DFT results

Li3SbSe4 (#215) was studied in r2SCAN meta-GGA, where its density equals 3.003 g/cm³, its mean distance to the nearest neighbour equals 2.547 Å, its lattice constant a equals 6.329 Å and its mean distance from the Sb site to its 4 nearest neighbours equals 2.477 Å. Within r²SCAN+D3(BJ), ordered Ta1.5Nb0.5CSe2 (#8) is found to have a density of 9.365 g/cm³, a mean distance to the nearest neighbour of 2.379 Å, a lattice constant a of 18.21 Å, a lattice constant b of 3.318 Å, a lattice constant c of 5.757 Å and a β of the conventional cell of 95.96 °. Within r2SCAN meta-GGA, rock-salt ScSe (+1% (001) biaxial strain) is found to have a density of 4.968 g/cm³, a mean distance to the nearest neighbour of 2.724 Å, a shortest distance from Sc to its first shell of neighbours of 2.724 Å, a longest distance from Sc to its first shell of neighbours of 2.757 Å and a strain normal to the (001) plane of -0.222 %. Within r2SCAN meta-GGA, HgCu (#187) is found to have a density of 12.78 g/cm³, a mean distance to the nearest neighbour of 2.730 Å, a lattice constant a of 3.101 Å, a lattice constant c of 4.122 Å and a mean distance from the Hg site to its 12 nearest neighbours of 2.916 Å. CuAlSe2 (#156) was studied in r2SCAN meta-GGA, where its density equals 4.714 g/cm³, its mean distance to the nearest neighbour equals 2.365 Å, its lattice constant a equals 3.947 Å, its lattice constant c equals 6.486 Å and its mean distance from the Al site to its 4 nearest neighbours equals 2.459 Å. In experiments on CuAlSe2 (chalcopyrite, I-42d), the density is 4.7 g/cm³. Cs3Ag2AuCl6 (#12) was studied in DFT (PBEsol), where its density equals 2.989 g/cm³, its mean distance to the nearest neighbour equals 2.568 Å, its lattice constant a equals 9.420 Å, its lattice constant b equals 16.24 Å, its lattice constant c equals 8.039 Å and its β of the conventional cell equals 112.3 °. ordered Ba0.75Sr0.25CaSb (#38) was studied in r2SCAN meta-GGA, where its density equals 4.277 g/cm³, its mean distance to the nearest neighbour equals 3.431 Å, its lattice constant a equals 7.050 Å, its lattice constant b equals 7.051 Å, its lattice constant c equals 17.91 Å and its mean distance from Sr to its 13 nearest neighbours equals 3.980 Å. Within r2SCAN meta-GGA, Cs5H4F (#166) is found to have a density of 3.672 g/cm³, a mean distance to the nearest neighbour of 3.133 Å, a lattice constant a of 4.439 Å, a lattice constant c of 54.67 Å and a mean distance from the Cs site to its 6 nearest neighbours of 3.145 Å. Within r2SCAN meta-GGA, PdPtGe (#129) is found to have a density of 13.04 g/cm³, a mean distance to the nearest neighbour of 2.442 Å, a lattice constant a of 3.862 Å, a lattice constant c of 6.392 Å and a mean distance from the Pt site to its 8 nearest neighbours of 2.637 Å. CaSnS2 (#123) was studied in r2SCAN meta-GGA, where its density equals 3.878 g/cm³, its mean distance to the nearest neighbour equals 2.877 Å, its lattice constant a equals 4.073 Å, its lattice constant c equals 5.755 Å and its mean distance from the S site to its 6 nearest neighbours equals 2.879 Å. Within HSE06 hybrid DFT, ordered BaMg2Se2.5S0.5 (#5) is found to have a density of 4.283 g/cm³, a mean distance to the nearest neighbour of 2.705 Å, a lattice constant a of 6.868 Å, a lattice constant b of 13.55 Å, a lattice constant c of 6.866 Å and a β of the conventional cell of 104.3 °. Within r2SCAN meta-GGA, YTaN2 (#194) is found to have a density of 10.26 g/cm³, a mean distance to the nearest neighbour of 2.269 Å, a lattice constant a of 3.172 Å, a lattice constant c of 11.07 Å and a mean distance from the Y site to its 6 nearest neighbours of 2.350 Å. Within DFT (PBEsol), Ti2PtAu (#123) is found to have a density of 13.09 g/cm³, a mean distance to the nearest neighbour of 2.780 Å, a lattice constant a of 3.931 Å, a lattice constant c of 4.003 Å and a mean distance from the Au site to its 12 nearest neighbours of 2.797 Å. Rh2GaGe (#225) was studied in r2SCAN meta-GGA, where its density equals 10.42 g/cm³, its mean distance to the nearest neighbour equals 2.622 Å, its lattice constant a equals 6.055 Å and its mean distance from the Rh site to its 8 nearest neighbours equals 2.622 Å. Within r2SCAN meta-GGA, VMnSi2 (#216) (remark: doubtful) is found to have a density of 5.378 g/cm³, a mean distance to the nearest neighbour of 2.533 Å, a lattice constant a of 5.850 Å and a mean distance from the Si site to its 8 nearest neighbours of 2.533 Å. BaMgAg2Al (#44) was studied in DFT (PBEsol), where its density equals 5.552 g/cm³, its mean distance to the nearest neighbour equals 2.812 Å, its lattice constant a equals 4.189 Å, its lattice constant b equals 4.780 Å, its lattice constant c equals 12.08 Å and its mean distance from the Al site to its 5 nearest neighbours equals 2.722 Å. Sc3HfAl2Rh6 (Immm) was studied in DFT (PBEsol), where its density equals 8.922 g/cm³, its mean distance to the nearest neighbour equals 2.666 Å, its lattice constant a equals 4.390 Å, its lattice constant b equals 6.344 Å, its lattice constant c equals 13.16 Å and its mean distance from Hf to its 8 nearest neighbours equals 2.706 Å. Within r2SCAN meta-GGA, ordered BePbP1.5Sb0.5 (#5) is found to have a density of 5.893 g/cm³, a mean distance to the nearest neighbour of 2.335 Å, a lattice constant a of 12.62 Å, a lattice constant b of 5.681 Å, a lattice constant c of 5.652 Å and a β of the conventional cell of 115.8 °. BaCdGa (P63/mmc) was studied in r2SCAN meta-GGA, where its density equals 5.752 g/cm³, its mean distance to the nearest neighbour equals 3.103 Å, its lattice constant a equals 4.951 Å, its lattice constant c equals 8.687 Å and its mean distance from the Ga site to its 3 nearest neighbours equals 2.859 Å. RuPtCoNi5 (#123) was studied in r2SCAN meta-GGA, where its density equals 11.41 g/cm³, its mean distance to the nearest neighbour equals 2.538 Å, its lattice constant a equals 3.603 Å, its lattice constant c equals 7.272 Å and its mean distance from the Ru site to its 12 nearest neighbours equals 2.539 Å. Ti5C2N3 (#187) was studied in r2SCAN meta-GGA, where its density equals 5.013 g/cm³, its mean distance to the nearest neighbour equals 2.157 Å, its lattice constant a equals 2.946 Å, its lattice constant c equals 13.46 Å and its mean distance from the Ti site to its 6 nearest neighbours equals 2.169 Å. Na2Cu2TiTe4 (C2/m) was studied in r2SCAN meta-GGA, where its density equals 5.451 g/cm³, its mean distance to the nearest neighbour equals 2.760 Å, its lattice constant a equals 15.21 Å, its lattice constant b equals 4.028 Å, its lattice constant c equals 7.899 Å and its β of the conventional cell equals 113.0 °. scheelite-type CaMoO4 was studied in r2SCAN meta-GGA, where its density equals 4.274 g/cm³, its mean distance to the nearest neighbour equals 1.888 Å, its lattice constant a equals 5.226 Å, its lattice constant c equals 11.38 Å and its mean distance from the Ca site to its 8 nearest neighbours equals 2.454 Å. As measured, CaMoO4 (I41/a) has a density of 4.35 g/cm³ (tetragonal, 298 K) and a = 5.23, c = 11.44 Å. Within r2SCAN meta-GGA, In2AlN2Sb (#156) is found to have a density of 5.885 g/cm³, a mean distance to the nearest neighbour of 2.143 Å, a lattice constant a of 3.485 Å, a lattice constant c of 21.80 Å and a mean distance from the Sb site to its 4 nearest neighbours of 2.996 Å.